Calculated properties

| Formula | Symmetry | System | Method | q$_{Bader}$(Cl) [e] | V$_{Bader}$(Cl) [Å3] |
|---|---|---|---|---|---|
| MoP | P-6m2 | interstitial Cl, most stable site, Cl next to 3 Mo and 6 P | r2SCAN | -0.68 | 12.1 |